First-principles data

Zr3Te2Se [R32, no. 155] was studied in DFT (LDA) (remark: doubtful: it includes the strain energy of another functional's geometry), where its heat of formation equals -1.13 eV per atom.

the La2C2O (010) surface [C2/c, no. 15] (8.6 Å film) was studied in TM, where its density of states N(E) averaged over approximately E_F ± 0.2 eV equals 0.268 states/eV per atom.

Within mTASK, the CaBe2P2 (11-20) surface [P-3m1, no. 164] (9.3 Å film) is found to have an ionization energy of 3.96 eV.

Within DFT-PBEsol, a (11-20)-oriented slab of ZnAlPS (about 13 Å thick (on the ordered crystal's own axes), with N for the outermost P) is found to have a CBM depth below vacuum of 3.72 eV.

The (100) surface of Rh3Pt [I4/mmm] (3.8 Å film) was studied in DFT-r2SCAN, where its surface energy γ equals 2.51 J m⁻².

Within DFT-r2SCAN, the (010) surface of NaNiO2 [P21/c] (6.0 Å film) is found to have a surface energy γ of 1.22 J m⁻².

Within TM, a Be substitutional on Al (next to 1 N) in Al6C3N2 [R-3m, no. 166] (1 in 24) (remark: doubtful: it includes the strain energy of another functional's geometry) is found to have an energy of substitution of -0.04 eV.

Within DFT-r2SCAN, a Fe substitutional on Al in chalcopyrite silver aluminum disulfide (25% Fe) is found to have a net spin magnetic moment per cell of 5 μ_B and a maximum spin magnetic moment on a single atom of 3.691 μ_B.

A neutral Sn antisite on the Au site (10-fold site) in Au2Cu2Sn [I4mm, no. 107] (25-atom cell, from the pure elements) was studied in SOGGA (remark: doubtful: it includes the strain energy of another functional's geometry), where its defect formation energy equals 0.00 eV.

Pt2Si (diplatinum silicide) [P-62m, no. 189] was studied in SG4, where its density of states N(E) averaged over approximately E_F ± 0.4 eV equals 0.217 states/eV per atom.

Within DFT-HSE06, a Sb substitutional on P (site 3 of 5) in Nb8As3P5 [Pmm2, no. 25] (10% Sb) is found to have a density of states N(E) averaged over approximately E_F ± 0.4 eV of 0.162 states/eV per atom.

A neutral Si vacancy defect (site 1 of 2) in MgRh2Zn3Si2 [P3m1, no. 156] (32-atom cell, from the pure elements) was studied in TPSS (remark: doubtful: it includes the strain energy of another functional's geometry), where its defect formation energy equals 2.14 eV.

Within mBEEF, a Ge substitutional on Si in MgNiSi [I4/mmm, no. 139] (1 in 10) (remark: doubtful: it includes the strain energy of another functional's geometry) is found to have an energy of substitution of -0.02 eV.

the Y2RuNi (110) surface [Fm-3m, no. 225] (9.5 Å film) was studied in DFT-PBEsol, where its theoretical band gap E_g equals 0.00 eV.

Hf2Ta3Si4 [P21/c] was studied in PET-MAD-S 1.6 (machine-learned potential) (remark: without LO-TO splitting), where its highest-frequency Γ mode without LO–TO splitting equals 448 cm-1.

Bi substituting for Te (site 1 of 2) in Al2Te2BrI [Cm] (1 in 12) was studied in TASK, where its theoretical widest DOS gap near the Fermi level E_F equals 2.758 eV and its theoretical HOMO-LUMO gap equals 0.000 eV.

Within DFT-r2SCAN, the Ti3AsSe3 (0001) surface [P63/m, no. 176] (7.0 Å film) is found to have a CBM depth below vacuum of 4.49 eV.

An Y substitutional on Ca in Ca2Pt3InAl4 [P-4m2, no. 115] (12.5% Y) was studied in DFT-PBEsol, where its density of states N(E) averaged over approximately E_F ± 0.4 eV equals 0.477 states/eV per atom.

Au6Ag2Ge [Cmmm] was studied in DFT-HSE06, where its density of states N(E) averaged over approximately E_F ± 0.2 eV equals 0.263 states/eV per atom.

the K2HfH6 (10-10) surface [P-62m, no. 189] (21.7 Å film) was studied in DFT-HSE06, where its ionization energy equals 4.51 eV.

the NaCrF6 (001) surface [Fm-3m, no. 225] (8.1 Å film) was studied in r2SCAN-L, where its maximum spin magnetic moment on a single atom equals 0.935 μ_B.

Within DFT-HSE06, a neutral O vacancy defect (site 3 of 6) in La2YScO6 [Pm, no. 6] (30-atom cell) is found to have a theoretical widest DOS gap near the Fermi level E_F of 3.310 eV and a theoretical HOMO-LUMO gap of 1.651 eV.

Within r2SCAN+SOC, Pb substituting for Sn (site 1 of 2) in La8Sn5P [I-4] (1 in 10) is found to have a density of states N(E) averaged over approximately E_F ± 0.4 eV of 0.666 states/eV per atom.

the CsSrBi (101) surface [P4/nmm, no. 129] (9.6 Å film) was studied in DFT-PBEsol, where its theoretical band gap E_g equals 0.78 eV.